When Ge₆As₄SbP in Cm is calculated with rev-vdW-DF2, the mixing enthalpy with respect to C2/m Ge₃As₂P and C2/m Ge₃As₂Sb is 6.305 meV/atom.